Simulation summary

According to r2SCAN, CuSiTi [No. 62] has a volume per atom of 13.6 Å3/atom.
At the r2SCAN level, ordered Hg₀.₂₅Zn₀.₇₅ [No. 194] shows a magnetization M of 0.00 μB per atom.
At the r2SCAN level, Ag24RuSb7O32 [C2] shows a theoretical density of 7.59 g cm⁻³, a decomposition energy ΔEd (compound minus competing phases) of 7 meV per atom and a cohesive energy of 3.62 eV per atom.
According to r2SCAN, Co₃IrZr₂ [No. 166] has a largest site-resolved magnetic moment of 1.66 μ_B, a saturation magnetisation μ_0M_s of 0.51 T, an unsigned degree of spin polarisation at EF of 20 % and an energy by which FM order is favored over the best competing order of 31 meV per magnetic atom.